When a 2D sheet of Ge<sub>4</sub>TeS<sub>3</sub> is calculated with MACE-MPA-0 (machine-learned potential), the energy of mixing from GeS and GeTe as such sheets is 25.93 meV/atom.